Crystal & Symmetry & System & Functional & Result \\
\hline
FrNa$_2$AsS$_4$(100) slab & I$\bar{4}$2m, #121 & 14.4 Å slab & HISS & ionization energy 6.6 eV \\
HfZr$_2$PtAu$_2$Al$_3$ & Amm2, #38 & point defect $\mathrm{Ni_{Au}}$, 1 out of 8 & HSE06 & substitution energy 0.3 eV \\